{"compound": "tetragonal LaB5C", "space_group": "P4mm", "system": "Si incorporated on the C sublattice (SiC), 1 in 4", "method": "PBE", "lattice parameter along the a axis [Å]": 4.198, "unit-cell parameter c [Å]": 4.108, "mean distance between the dopant and its 5 nearest neighbours [Å]": 1.934, "lattice volume change on a per-atom basis [%]": 5.593}
{"compound": "MgSnSTe", "space_group": "R3m", "method": "PBE", "remark": "doubtful: the gap is so narrow that the bands may be crossed or inverted", "calculated bandgap [eV]": 0.13}
{"compound": "rock-salt hafnium mononitride", "space_group": "Fm-3m", "system": "(001)-oriented surface, 9.1 Å film", "method": "revPBE", "density of states N(E) averaged over approximately EF ± 0.2 eV [states/eV per atom]": 0.455}
{"compound": "tetragonal germanium(IV) sulfide", "space_group": "I-42d", "system": "(110)-oriented surface, 9.8 Å film", "method": "PBE", "remark": "doubtful: it includes the strain energy of another functional's geometry", "E_surf [J m-2]": 0.48}
{"compound": "CdBeSeTe", "space_group": "P3m1", "method": "PBE", "lattice parameter along the a axis [Å]": 4.163, "unit-cell parameter c [Å]": 6.937, "density [g/cm^3]": 5.231, "average nearest-neighbor distance [Å]": 2.405, "shortest interatomic distance [Å]": 2.223}
{"compound": "rhombohedral TlGaSeTe", "space_group": "R3m", "method": "PBE+D3(BJ)", "remark": "doubtful", "density of states N(E) averaged over approximately EF ± 0.2 eV [states/eV per atom]": 0.094}
{"compound": "orthorhombic platinum gold aluminum arsenide Pt10AuAlAs2", "space_group": "Pmmm", "method": "PBE", "formation energy per atom [eV atom⁻¹]": -0.28}
{"compound": "tetragonal CoAl2 intermetallic", "space_group": "I4/mmm", "system": "(001)-oriented surface, 8.3 Å film", "method": "EAM (force field)", "E_surf [J m-2]": 1.16}
{"compound": "Co3InN", "space_group": "Pm-3m", "method": "HSE06", "magnetic moment [Bohr magnetons per atom]": 0.60}
{"compound": "orthorhombic cobalt nickel silicide CoNiSi2", "space_group": "Pmc2_1", "method": "PBEsol", "density of states N(E) averaged over approximately EF ± 0.4 eV [states/eV per atom]": 0.350}
{"compound": "Cd3Ag2Hg10Te15", "space_group": "P1", "system": "close pair", "method": "PBEsol", "remark": "doubtful: the reference from which the result counts may be unsound", "pair binding energy (negative = bound) [eV]": 0.058}
{"compound": "tetragonal scandium copper phosphide ScCuP2", "space_group": "P4/nmm", "method": "PBE", "lattice parameter along the a axis [Å]": 3.596, "unit-cell parameter c [Å]": 9.360, "density [g/cm^3]": 4.678, "average nearest-neighbor distance [Å]": 2.515, "shortest interatomic distance [Å]": 2.400}
{"compound": "triclinic Pd2As3P", "space_group": "P1", "method": "LDA", "volume [Å^3/atom]": 18.1}
{"compound": "rutile-type osmium dioxide", "method": "PBEsol", "lattice parameter along the a axis [Å]": 4.471, "unit-cell parameter c [Å]": 3.193, "density [g/cm^3]": 11.56, "mean Os–neighbor distance (6 nearest neighbors) [Å]": 1.986, "experiment": "a = 4.503, c = 3.184 Å (rutile type), density 11.4 g/cm³ (tetragonal, 298 K)"}
{"compound": "orthorhombic In3AlP3Sb", "space_group": "Amm2", "system": "neutral In antisite on the Sb site (InSb), 32-atom cell", "method": "HSE06", "remark": "doubtful: the moment doesn't fit the electron count, so bands are partly filled on this k-mesh", "calculated energy gap between occupied and unoccupied states [eV]": 0.000, "total spin moment per cell [Bohr magnetons]": 0.997, "highest spin magnetic moment among all atomic sites [Bohr magnetons]": 0.142}
{"compound": "hexagonal SiSn", "space_group": "P6_3mc", "method": "r2SCANh", "calculated bandgap [eV]": 0.92}